Simulation summary

According to r2SCAN shifted to the HSE06 gap, AlTaO4 (Pbcn) has a refractive index in the long-wavelength limit of 2.06, a high-frequency relative permittivity of 4.25, a refractive index n (λ = 589 nm) of 2.11, a double refraction at long wavelengths of 0.064, an optical anisotropy Δn (589 nm) of 0.077 and an Abbe number of 34.